Calculated properties

Within r²SCAN, interstitial O in amorphous In-Ga-Zn oxide (In:Ga:Zn = 3:1:1) (at a site where it rests at charge 0 as a peroxide ion, with O bonded to Zn at 1.99 Å, In at 2.18 Å, and O bonded to In at 2.15 Å, In at 2.24 Å, In at 2.64 Å, Fermi level at the conduction band minimum, against ½O2) (remark: a learned potential made the glass; not checked against measurements, and a related check on crystals missed; a single hole may be bound too weakly; one site in one model) is found to have a formation energy (charge -1) of 0.45 eV. interstitial H near the interface of amorphous HfO2 on amorphous Al2O3 (1.9 Å into the amorphous Al2O3 from interface 1, bonded to 1 O at charge +1, bonded to 2 Al at charge -1, Fermi level at the VBM of amorphous HfO2, against H2 molecules) was studied in HISS (remark: one site in one model; not checked against measurements), where its formation energy (charge +1) equals -4.07 eV. TiI adsorbed on C-precovered (10.7 nm⁻²) Al-terminated Al$_3$Ti(110) (in-plane cell area 1.4 nm²) was studied in r2SCAN+rVV10//rev-vdW-DF2 (remark: the same calculation in rev-vdW-DF2 missed its lab check on clean surfaces; the surface itself rearranges; the layer has a lower arrangement that the search missed; may include a further rebuilding of the surface), where its formation energy (against Ti(s), HI(g) and H2(g)) equals -4.08 eV. nitrogen substituting for oxygen near the interface of amorphous HfO$_2$ on amorphous InGa$_3$Zn$_2$O$_8$ (1.1 Å into the amorphous HfO2 from interface 1, at a site bonded to 3 Hf, Fermi level at the VBM of amorphous InGa3Zn2O8, against N2 molecules and O2 molecules) was studied in r²SCAN (remark: one site in one model; includes a wider rearrangement of the stack; not converged with the cell's size; not checked against measurements), where its formation energy (charge +5) equals -2.43 eV, its formation energy (charge +4) equals -1.17 eV, its formation energy (charge +3) equals 0.66 eV, its formation energy (charge +2) equals 2.40 eV and its formation energy (charge +1) equals 3.88 eV. Within r2SCAN+rVV10//rev-vdW-DF2, Al(Me-amd) adsorbed on Al-terminated Ni2Al3(10-11) (Me-amd: N,N'-dimethylacetamidinate) (remark: the same calculation in rev-vdW-DF2 missed its lab check) is found to have a formation energy (against Al(s), CH4(g), NH3(g) and H2(g)) of 2.78 eV. Within rev-vdW-DF2, SiF$_2$N(CH$_3$)$_2$ adsorbate on Mo$_5$Si$_3$(110), Si-terminated (remark: this method missed its lab check) is found to have a formation energy (against CH4(g), NH3(g), SiH4(g), HF(g) and H2(g)) of -2.52 eV. H_i near the interfaces of the HfO$_2$/SiO$_2$/Si(110) stack (6.5 Å into the Si from interface 1, the upper (110) face of Si against SiO2, bonded to 2 Si at charge +1, bonded to 1 Si at charge -1, Fermi level at the VBM of Si, against H2 molecules) was studied in HSE06 (remark: one site in one model; not checked against measurements), where its formation energy (charge +1) equals 0.86 eV, its formation energy (charge 0) equals 1.84 eV and its formation energy (charge -1) equals 2.43 eV. V_Si near the interface of SiO$_2$ on polar 4H-SiC surfaces (interface model 4) (1.3 Å into the 4H-SiC from interface 2, the C face, (000-1), of 4H-SiC against SiO2, at a site bonded to 4 C, Fermi level at the VBM of 4H-SiC, against Si) was studied in r²SCAN (remark: one site in one model; not checked against measurements), where its formation energy (charge -3) equals 12.55 eV. Within HISS, an H interstitial near where Si$_3$N$_4$ meets the (1$\bar{1}$00) face of GaN (2.2 Å into the GaN from interface 2, bonded to 1 N at charge +1, bonded to 3 Ga at charge -1, Fermi level at the VBM of GaN, against H2 molecules) (remark: one site in one model; its rebonding leaves an atom further out short of a bond; the defect moves or rebonds away from this site; the H stays a proton, with its electrons on the stack's own atoms; not checked against measurements) is found to have a formation energy (charge 0) of 1.94 eV. CHNH2 adsorbed on Al-terminated NiAl(100) was studied in RPBE//rev-vdW-DF2 (remark: the same calculation in rev-vdW-DF2 missed its lab check), where its formation energy (against CH4(g), NH3(g) and H2(g)) equals 0.97 eV. Within HSE06, an N vacancy near the interface of Si3N4 on the polar faces of Al0.25Ga0.75N (1.5 Å into the amorphous Si3N4 from interface 1, the metal face, (0001), of Al0.25Ga0.75N against Si3N4, at a site bonded to 1 Ga + 2 Si, Fermi level at the VBM of Al0.25Ga0.75N, against N2 molecules) (remark: one site in one model; the defect moves or rebonds away from this site; not converged with the cell's size; not checked against measurements) is found to have a formation energy (charge +1) of -0.33 eV, a formation energy (charge 0) of 2.42 eV and a formation energy (charge -1) of 4.63 eV. Within RPBE//rev-vdW-DF2, atomic boron adsorbed on molybdenum (110) with boron preadsorbed at 24.0 atoms/nm² (in-plane cell area 1.75 nm²) (remark: the same calculation in rev-vdW-DF2 missed its lab check on clean surfaces; the search may have missed a lower arrangement of the layer) is found to have a formation energy (against BH3(g) and H2(g)) of -1.80 eV.